Compound, Method, Remark, Density [g/cm³], Young modulus [GPa], Mean coordination number (MCN), Mean bond length [angstrom], per-atom formation energy [eV/atom]
glassy Ge2Te3, r2SCAN+rVV10, a learned potential made the glass, 5.505, 25.1, 2.84, 2.710, 0.0594